Calculated properties

When a neutral Rb vacancy in RbAlS2 (C2) (32-atom cell) is calculated with r2SCAN (remark: doubtful), the total spin magnetic moment of the cell is 1 μB. When a (101)-oriented surface of tetragonal MoCr4 intermetallic (I4/m) (10.6 Å film) is calculated with r2SCAN, the average nearest-neighbor distance is 2.374 angstrom and the geometric slab thickness excluding atomic radii is 9.572 angstrom. When MgSc2Co (P4/mmm) is calculated with WC, the net magnetic moment μ is 0.1 μ_B/atom. We ran HSE06 on triclinic Mo4MgAl19 intermetallic (P1) (close pair) and found that its electronic DOS in a window of about ±0.4 eV centered on the Fermi energy is 0.147 states/eV per atom.